Crystal	Symmetry	Case	Functional	Remark	Result
ScIr3B	Pm-3m	-	PBEsol + spin-orbit coupling	-	TCR at 300 K 0.35 % per K; ρ(77 K) 5.4 μΩ·cm; 300 K resistivity of a 8 nm line along the most conductive of the three axes 46 μΩ·cm; current-weighted electron mean free path at 300 K 5.2 nm; Drude lifetime τ_D at T = 300 K 11 fs; Wiedemann–Franz electronic thermal conductivity at 300 K 26 W/(m K)
monoclinic distrontium titanate	P21/c	-	r2SCAN	-	single-axis rms displacement u_rms (Sr, 298 K) 0.089 Å; single-axis rms displacement u_rms (Ti, 298 K) 0.073 Å; single-axis rms displacement u_rms (O, 298 K) 0.105 Å
rhombohedral Ba4PtO6	R-3c	at 300 K	r2SCAN	-	a-axis lattice thermal conductivity of a single 100 nm grain 2.0 W/(m K); lattice thermal conductivity along the b axis within a single 100 nm grain 2.0 W/(m K); single-grain lattice thermal conductivity κ_l (c axis, 100 nm grain) 2.4 W/(m K)
monoclinic Sr2V3O9	Cc	-	r2SCAN+U	-	V/N 13 Å^3/atom
CaMnO2	Pmmn	-	r2SCAN+U	-	O a-axis RMS displacement at 298 K 0.079 Å; rms displacement of O along the b axis at 298 K 0.087 Å; rms displacement of O along c at 298 K 0.078 Å
tetragonal YFeO4	I41/amd	-	r2SCAN+U	without LO-TO splitting	highest Γ-point phonon frequency 779 cm⁻¹
rhombohedral trisilver phosphate	R3c	-	r2SCAN	-	highest LO frequency of the IR-active modes 1030 cm⁻¹
MgZnCo4S8	F-43m	-	r2SCAN	-	maximum longitudinal piezoelectric coefficient e_33* 0.20 C m⁻²; maximum longitudinal piezoelectric strain coefficient 1.5 pC/N; largest piezoelectric shear constant d 2.6 pC/N; magnitude of the hydrostatic piezoelectric coefficient d_h 0.0 pC/N; longitudinal piezoelectric g constant maximised over direction 13.5 mV m/N; largest squared electromechanical coupling coefficient for thickness vibration 0.2 %
hexagonal Dy2NiAs2	P63/mmc	-	r2SCAN + spin-orbit coupling	The undoped crystal's own electrons and holes change the coefficient by 10 μV/K or more up to 10²¹ per cm³ at 300 K, up to 10²¹ at 600 K and up to 10²¹ at 900 K, and the second set's often at heavier doping and lower temperature too. Those values, of which some even have their sign reversed, hang on the overlap, and on giving electrons and holes the same relaxation time. r2SCAN can close a real gap. In the DFT code and without spin-orbit coupling, HSE06 gives these bands no gap	S_a (undoped, 300 K) -7 μV/K; S_a (undoped, 600 K) -14 μV/K; S_a (undoped, 900 K) -18 μV/K; thermoelectric power of the undoped crystal parallel to the c axis at 300 K -14 μV/K; thermoelectric power of the undoped crystal parallel to the c axis at 600 K -31 μV/K; thermoelectric power of the undoped crystal parallel to the c axis at 900 K -51 μV/K
chalcopyrite zinc germanium diarsenide	-	-	r2SCAN	-	single-axis rms displacement u_rms (Zn, 0 K) 0.047 Å; single-axis rms displacement u_rms (Ge, 0 K) 0.041 Å; single-axis rms displacement u_rms (As, 0 K) 0.041 Å
monoclinic perovskite bismuth scandium oxide	-	at 300 K	r2SCAN	-	a-axis lattice thermal conductivity of a single 100 nm grain 2.1 W/(m K); lattice thermal conductivity along the b axis within a single 100 nm grain 1.9 W/(m K); single-grain lattice thermal conductivity κ_l (c axis, 100 nm grain) 1.8 W/(m K)
rhombohedral CaLaNS	R3m	at 600 K	r2SCAN	-	frequency at 50% cumulative lattice thermal conductivity for 100 nm grains 81 cm⁻¹; frequency at 90% cumulative lattice thermal conductivity for 100 nm grains 209 cm⁻¹